First-principles data

According to PBEsol ΔSCF on r2SCAN+rVV10 geometries, a Hf atom (in C4H13HfN2O; bonded to O and 2 N, and to 2 O of the surface) of the adsorbed product of the step O-Hf(NMe2)3* + H2O → O-Hf(NMe2)2(OH)* + HNMe2 (earlier: Hf(NMe2)4 binds at O-H and loses NMe2 as HNMe2) on hydroxylated monoclinic HfO2(-111) surface (2.3 terminal OH/nm², 2.3 bridging OH/nm²) (areal coverage of 0.76 per square nanometer) (remark: its lab check passed, but had no case like this; its calibration, in a metal, may not carry over; the product may have lower forms; less sure for a transition metal in a compound) has a Hf 4f7/2 core-electron binding energy (CEBE) from the adsorbate-free substrate's vacuum level on a scale anchored to one measured line of 20.62 eV.